| Formula | Space group | System | Method | Remark | Net magnetic moment [μB/atom] |
|---|---|---|---|---|---|
| Co4PtNi4 | I4/mmm | - | r2SCAN+rVV10 | - | 1.20 |
| Ta-Fe-Ga compound Ta2Fe3Ga | P63/mmc, No. 194 | (10-10)-oriented surface, thickness t = 12.5 Å | r2SCAN+rVV10 | - | 1.02 |
| Mn-Pt compound MnPt5 | C2/m, No. 12 | - | PBEsol+SOC | not the ground state | 0.70 |
| Zr4CrZn3 | P4/mmm | (110) surface, 6.9 Å film | PBEsol | doubtful | 0.14 |
| DySBr | Pmmn, No. 59 | free-standing 2D crystal, 1 layer thick | rVV10 | - | 1.67 |
| Fe-Pd compound Fe2Pd5 | C2/c, No. 15 | (001)-oriented surface, thickness t = 10.5 Å | HSE06 | - | 1.19 |
| chromium hafnium carbide (Cr2Hf2C3) | C2/m, No. 12 | (001)-oriented surface, thickness t = 4.8 Å | PBEsol | - | 0.23 |
| TbScGe | I4/mmm | (001) surface, 7.7 Å film | HSE12s | - | 2.26 |
| gadolinium iron carbide (GdFeC2) | Amm2, No. 38 | - | HSE06 | - | 2.27 |
| Co2Pt3Mn4 | C2/m | - | r2SCAN | - | 2.07 |
| barium gadolinium oxide (BaGdO3) | R-3c, No. 167 | (10-10)-oriented surface, thickness t = 5.3 Å | HSE12s | - | 1.20 |
| GdCd3 | P63/mmc | - | HLE17 | - | 1.83 |
| Rb2LiCrI6 | P-3m1 | (10-10) surface, 6.8 Å film | r2SCAN+rVV10 | - | 0.30 |
| CoSnO3 | R-3 | - | PBEsol+U | - | 0.60 |
| tin nickel fluoride (Sn2NiF6) | P-3, No. 147 | (10-10)-oriented surface, thickness t = 10.1 Å | HSE03 | - | 0.22 |
| Mn-Fe-Al compound Mn2Fe3Al4 | - | slab model of the (10-10) surface, ca. 14 Å thick, in the ordered crystal's own setting | r2SCAN | - | 1.36 |
| Fe-Cu-Al compound FeCuAl | P4/nmm, No. 129 | (100)-oriented surface, thickness t = 4.4 Å | HSE06 | - | 1.02 |
| Ti-Mn-Ru-Al compound TiMnRuAl | F-43m, No. 216 | (110)-oriented surface, thickness t = 4.2 Å | MS-B86bl | doubtful | 0.67 |
| Ru-Co-Ni compound RuCoNi | C2/m, No. 12 | (100)-oriented surface, thickness t = 20.9 Å | SOGGA | - | 0.55 |
| ZrMn2B2 | I4/mmm | - | HSE06 | - | 1.12 |
| Pu2Pd2In | P4/mbm | (100) surface, 11.1 Å film | PBEsol | not the ground state | 2.23 |
| Mg-Nd-Ni compound MgNd2Ni2 | P4/mbm, No. 127 | - | HSE06 | - | 1.28 |
| MoCo2 | - | (001) film, about 8 Å thick ({0001} on the underlying hexagonal axes), with Ni for the outermost Co | HISS | - | 0.93 |
| barium ruthenium oxide (BaRu2O8) | C2/m, No. 12 | (110)-oriented surface, thickness t = 4.7 Å | r2SCAN | - | 0.18 |